r2SCAN+rVV10 gives CsBi2ClF6 (space group Amm2) a low-frequency dielectric constant of 54.0.
r²SCAN predicts that dolomite-type BaTi(BO3)2 (space group R-3) has a low-frequency dielectric constant of 16.7. As measured, BaTi(BO3)2 (R-3) has a static permittivity of 11.5 (ceramic, at microwave frequency).